Calculated properties

## Pd8Zn2As (Immm), (001) surface, 6.6 Å film
r²SCAN+SOC results
density of states within about 0.2 eV of the Fermi level: 0.535 states/eV per atom

## tetragonal Nb$_6$PdV (I4/mmm, #139)
optB88-vdW results
density of states within about 0.2 eV of the Fermi level: 0.994 states/eV per atom

## VRh5 (Cmmm), (010) surface, 11.2 Å film
HSE06 hybrid DFT results
density of states within about 0.2 eV of the Fermi level: 0.637 states/eV per atom

## tetragonal Co$_2$GePSr(100) slab (I4mm, #107), 5.7-Å-thick slab
r2SCAN meta-GGA results
density of states within about 0.2 eV of the Fermi level: 0.693 states/eV per atom

## tetragonal SnTi$_2$V(110) slab (P4/mmm, #123), 4.7-Å-thick slab
r2SCAN meta-GGA results
density of states within about 0.2 eV of the Fermi level: 0.665 states/eV per atom
spin polarisation near the Fermi level: 0.91 %
largest spin moment on one atom: 2.046 μB

## hexagonal BaGaPd$_2$(11$\bar{2}$0) slab (P6$_3$/mmc, #194), 8.8-Å-thick slab
HSEsol results
density of states within about 0.2 eV of the Fermi level: 0.449 states/eV per atom

## ScZr4In (Cmmm)
DFT-LDA results
density of states within about 0.2 eV of the Fermi level: 1.180 states/eV per atom

## orthorhombic MoNb$_5$(010) slab (Cmmm, #65), 6.8-Å-thick slab
LDA (VWN) results
density of states within about 0.2 eV of the Fermi level: 1.171 states/eV per atom